Calculated properties

When HfTa3C3 (space group R3m) is calculated with BLYP, the DOS near EF (about ±0.4 eV) is 0.416 states/eV per atom. We ran optPBE-vdW on Cd1 Pd3 Y3 Zn2 (space group Amm2, No. 38) and found that its DOS near EF (about ±0.4 eV) is 0.671 states/eV per atom. When Si-site Au in Ba1 Si2 (space group P6/mmm, No. 191) (1 in every 24 substituted) is calculated with GGA-PBEsol, the DOS near EF (about ±0.4 eV) is 0.492 states/eV per atom. We ran AM05 on Pd-site Au (site 1 of 3) in ordered LaPd2As1.5P0.5 (space group P-4m2, No. 115) (1 in every 16 substituted) and found that its DOS near EF (about ±0.4 eV) is 0.372 states/eV per atom. We ran r²SCAN on Co1 Ge1 Ni3 Si3 (space group Pmm2, No. 25) and found that its DOS near EF (about ±0.4 eV) is 0.215 states/eV per atom. When the neutral Ir self-interstitial in Ca1 Ir3 Ti2 (space group P4/mmm, No. 123) (54-site supercell) is calculated with HISS (remark: doubtful), the DOS near EF (about ±0.4 eV) is 0.306 states/eV per atom. We ran MS1 on a neutral Sr vacancy defect in Al4 Au3 Sb1 Sr2 (space group P-4m2, No. 115) (30-site supercell) and found that its DOS near EF (about ±0.4 eV) is 0.416 states/eV per atom. We ran GGA-PBEsol on Sn-site In in Rh2 Ru1 Sc4 Sn1 (space group R-3m, No. 166) (1 in every 4 substituted) and found that its DOS near EF (about ±0.4 eV) is 0.508 states/eV per atom. When In-site Pb (site 2 of 4) in Au3 Bi1 In4 Sn1 (space group P3m1, No. 156) (1 in every 16 substituted) is calculated with HSE06, the DOS near EF (about ±0.4 eV) is 0.313 states/eV per atom. We ran HISS on Al1 Co7 (space group Fm-3m, No. 225) and found that its DOS near EF (about ±0.4 eV) is 0.263 states/eV per atom, its degree of spin polarisation around EF is -17.74 % and its maximum local spin moment is 1.743 Bohr magnetons. We ran HSE06 on La4AuBr5 (space group C2/m) and found that its DOS near EF (about ±0.4 eV) is 0.399 states/eV per atom. When double perovskite Sr2CeIrO6 is calculated with GGA-PBEsol, the DOS near EF (about ±0.4 eV) is 0.488 states/eV per atom and the degree of spin polarisation around EF is -21.36 %. We ran MS1 on P-site Si (site 1 of 3) in As1 In7 N3 P3 (space group Cm, No. 8) (1 in every 6 substituted) and found that its DOS near EF (about ±0.4 eV) is 0.087 states/eV per atom. When a neutral N vacancy defect (next to 6 Zr) in ordered Hf0.5Zr1.5N (space group P-3m1, No. 164) (36-site supercell) is calculated with r²SCAN, the DOS near EF (about ±0.4 eV) is 0.657 states/eV per atom. We ran LDA on a neutral O interstitial in Co5 Se8 (space group I-4m2, No. 119) (26-site supercell) and found that its DOS near EF (about ±0.4 eV) is 0.730 states/eV per atom. When Se-site P (site 2 of 2) in In1 Se3 Y4 (space group I4/mmm, No. 139) (1 in every 15 substituted) is calculated with HSE06, the DOS near EF (about ±0.4 eV) is 0.240 states/eV per atom. When Ca1 Cu1 In1 (space group P31m, No. 157) is calculated with r2SCAN-L, the DOS near EF (about ±0.4 eV) is 0.568 states/eV per atom. We ran r²SCAN on Co substituting for V in A15 V3Pt (space group Pm-3n) (1 in 24) and found that its DOS near EF (about ±0.4 eV) is 1.134 states/eV per atom. We ran LDA on Hg2 Sn2 Sr3 (space group Immm, No. 71) and found that its DOS near EF (about ±0.4 eV) is 0.470 states/eV per atom. We ran r²SCAN on Co2 Ni1 Si4 Ti2 (space group P-3m1, No. 164) and found that its DOS near EF (about ±0.4 eV) is 0.424 states/eV per atom. We ran r2SCAN+rVV10 on Co-site Sb in fct CoPt (1 in every 16 substituted) (remark: doubtful: the cells may be in different spin or electronic states, so their differences needn't come from the stated change) and found that its DOS near EF (about ±0.4 eV) is 0.737 states/eV per atom and its degree of spin polarisation around EF is -61.75 %. We ran rev-vdW-DF2 on Nb4Pd5 (space group I4/mmm) and found that its DOS near EF (about ±0.4 eV) is 0.848 states/eV per atom. We ran HISS on Pd-site Ni (site 3 of 3) in Pd5 Pt3 (space group R-3m, No. 166) (1 in every 20 substituted) (remark: doubtful: the cells may be in different spin or electronic states, so their differences needn't come from the stated change) and found that its DOS near EF (about ±0.4 eV) is 0.408 states/eV per atom. When Sn-site Bi in 312 MAX phase Hf3C2Sn (1 in every 6 substituted) is calculated with HISS, the DOS near EF (about ±0.4 eV) is 0.219 states/eV per atom. We ran GGA-PBEsol on Mn1 Ni4 Si6 (space group I-42m, No. 121) and found that its DOS near EF (about ±0.4 eV) is 0.406 states/eV per atom, its degree of spin polarisation around EF is -18.00 % and its maximum local spin moment is 3.369 Bohr magnetons. We ran OFR2 on Co substituting for Mn in TaMnIrRh (space group I-4m2) (1 in 8) and found that its DOS near EF (about ±0.4 eV) is 0.776 states/eV per atom, its degree of spin polarisation around EF is -0.21 %, its net spin magnetisation per cell is 0.897 Bohr magnetons and its maximum local spin moment is 3.410 Bohr magnetons. We ran OFR2 on MgZrRh (space group Pnma) and found that its DOS near EF (about ±0.4 eV) is 0.621 states/eV per atom. When a neutral vanadium vacancy defect in S4 Sn1 V1 (space group Imma, No. 74) (36-site supercell) is calculated with GGA-PBEsol, the DOS near EF (about ±0.4 eV) is 0.532 states/eV per atom, the degree of spin polarisation around EF is 13.15 %, the net spin magnetisation per cell is 1.477 Bohr magnetons and the maximum local spin moment is 0.388 Bohr magnetons. We ran r²SCAN on Al substituting for Sn (site 3 of 6) in Sn6GeSi5 (space group Pm) (1 in 12) and found that its DOS near EF (about ±0.4 eV) is 0.137 states/eV per atom. We ran GGA-PBEsol on Te-site I (site 2 of 2) in Bi3 La8 Se1 Te4 (space group R-3m, No. 166) (1 in every 8 substituted) and found that its DOS near EF (about ±0.4 eV) is 0.578 states/eV per atom. When Mo1 Nb1 Si2 V1 (space group Cmmm, No. 65) is calculated with HSE06, the DOS near EF (about ±0.4 eV) is 0.453 states/eV per atom and the ΔE_mix vs. P4/mbm Nb2MoSi2 and P4/mbm V2MoSi2 is 18.74 meV/atom. When Pu1 Si1 (space group Pnma, No. 62) is calculated with LDA (VWN), the DOS near EF (about ±0.4 eV) is 2.884 states/eV per atom, the degree of spin polarisation around EF is 80.00 % and the maximum local spin moment is 4.956 Bohr magnetons.